Simulation summary

formula  symmetry  theory  atomic volume [Å^3/atom]
KNaEuNbO5  No. 129  r²SCAN  14.7